DFT results

- amorphous In-Ga-O with In:Ga = 3:1, In atom (bonded to 6 O; 2.89 Å from the defect) at an O vacancy holding two H (charge +2; as one H on metal and a hydroxyl; the missing O was bonded to 1 In and 2 Ga; nearest metals In at 1.8 Å, Ga at 1.8 Å, Ga at 2.7 Å, Ga at 2.9 Å and Ga at 3.5 Å): LAK on r2SCAN geometries (remark: such values missed their lab check, which had only other elements; a learned potential made the glass) ¹¹⁵In quadrupolar coupling constant C_Q -114 MHz